Calculated properties

Crystal  Symmetry  Method  Net moment [μB/atom]
Fe2CoPt5  P4/mmm  PBE  1.24